{"compound": "triclinic PbSiGe₁₀", "space_group": "No. 1", "method": "RPBE", "ΔH_mix relative to PbGe₅ (P21) and SiGe₅ (P21) [meV atom⁻¹]": 17.40}